Compound	Space group	Functional	Remark	Mixing enthalpy with respect to P321 Na2TeO3 and P321 Na2SeO3 [meV per atom]
Na4TeSeO6	P3	MACE-MPA-0+D3(BJ) (machine-learned potential)	doubtful: the cell and its end members may not have kept one structure	-1.048